{"formula": "LaPt2Al3", "sg": "P6/mmm", "xc": "GGA-PBEsol", "remark": "without LO-TO splitting", "highest-frequency Γ mode without LO–TO splitting [cm-1]": 410}